Simulation summary

PBE run on PdMn (space group Pm-3m), at 10 GPa (remark: without LO-TO splitting) finished: maximum zone-center phonon frequency (no LO-TO splitting) = 222 cm-1
LDA run on gold lead tin sulfide (Au2PbSnS5) (space group P3m1) finished: density of states within about 0.2 eV of the Fermi energy = 0.487 states/eV per atom
r2SCAN run on K-Mg-Bi compound KMgBi (space group P4/nmm) finished: B0 = 22 GPa
r2SCAN+rVV10 run on tantalum chromium carbide (TaCrC2) (space group P-6m2), at 10 gigapascals finished: density of states within about 0.2 eV of the Fermi energy = 0.619 states/eV per atom, Fermi velocity averaged over the Fermi surface = 3.775 10⁵ m/s
PBEsol run on manganese platinum nitride (Mn3PtN) (space group R-3m), +1% (10-10) biaxial strain finished: strain along the (10-10) plane normal = -1.001 %
PET-OMat-S+D3(BJ) (machine-learned potential) run on GeSi5N8 (space group I-4), -0.8% (001) biaxial strain finished: elastic strain energy = 1.430 meV/atom, average in-plane stress (σxx + σyy)/2 (tensile > 0) = -2.890 GPa
LDA run on Ga3AlCdMgO8 (space group R3m) finished: CBM effective mass = 0.27 m0
PBE run on Co2Cu (space group I4/mcm) finished: V/N = 12 Å³/atom
PBE+U run on Li4SbVO6 (space group C2/c) finished: V/N = 10 Å³/atom
HSE06@PBE run on indium gallium phosphide (InGa2P3) (space group Cmc21), uniaxial strain ∥ [100]: +2%, transverse dimensions constant finished: calculated Eg (direct) = 1.688 eV
RPBE run on lithium platinum carbide (Li2PtC2) (space group P-3m1), uniaxial strain ε = -0.5% along [11-20] finished: density of states within about 0.2 eV of the Fermi energy = 0.017 states/eV per atom
rev-vdW-DF2 run on GeGa2Te4 (space group R-3m), +2.4% biaxial strain in the (0001) plane, other dimensions held finished: density of states within about 0.2 eV of the Fermi energy = 0.404 states/eV per atom, average in-plane stress (σxx + σyy)/2 (tensile > 0) = 2.189 GPa
HSE06 run on InSbTe3, sheet, on the lattice of BiSbTe3 finished: vacuum work function = 5.3 eV
PBEsol run on silver copper indium selenide (AgCuIn2Se4) (space group Fmm2) finished: V/N = 26 Å³/atom
PET-OMAD-S (machine-learned potential) run on Ba (space group Im-3m) finished: B0 = 7 GPa [experiment: bulk modulus 10.3 GPa (bcc)]
LDA run on Sb2RuAlO6 (space group C2/m), at 12 gigapascals finished: total magnetic moment per atom = 0.0 μ_B/atom